First-principles data

crystal & symmetry & theory & density of states within about 0.2 eV of the Fermi level [states/eV per atom] & mean Fermi velocity [10⁵ m/s] \\
\hline
LiMgPtSn & F-43m & r2SCAN & 0.257 & 10.22 \\